Computed values

formula  space group  case  functional  relaxation volume change ΔV_rel on pairing [Å^3]  max. displacement of a matrix atom [angstrom]  QTAIM atomic charge q(Ru) [e]  minimum Ru-Cu distance [angstrom]  off-centre shift of ruthenium relative to its lattice site [angstrom]  QTAIM atomic charge q(S) [e]
Cu  Fm-3m  Ru-S pair (Ru on Cu's site and S on Cu's site), 108-site supercell, 3.80 Å apart, on lattice sites 3.57 Å apart, sharing 4 host neighbours  r²SCAN  0.2  0.05  -0.28  2.54  0.05  -0.74